DFT results

formula  space group  system  method  remark  result
BaIrPdIn₂ intermetallic  No. 129  neutral antisite indium on the iridium sublattice, 30-atom simulation cell  hybrid DFT (HSE06)  -  density of states N(E) averaged over approximately EF ± 0.4 eV 0.466 states/eV per atom
Cd₆SSe₄Te  No. 5  -  PET-MAD-S 1.6 (machine-learned potential)  -  modulus of rigidity (Hill average) 14.58 GPa; VRH-averaged elastic modulus E 39.66 GPa; Hill-averaged Poisson ratio 0.360; longitudinal sound velocity vl (polycrystalline) 3.498 km s⁻¹; vt (polycrystal) 1.636 km s⁻¹; elastic Debye temperature θD 178.1 K
InGaPSb  No. 24  neutral phosphorus-site vacancy, 32-atom simulation cell  hybrid DFT (HSE06)  -  computed largest gap near EF 0.685 eV; computed E_LUMO − E_HOMO 0.000 eV
BaMo2F8  Immm  neutral F vacancy (site 1 of 3), 33-atom cell, from the pure elements  hybrid DFT (HSE06)  not the ground state  E_f 5.54 eV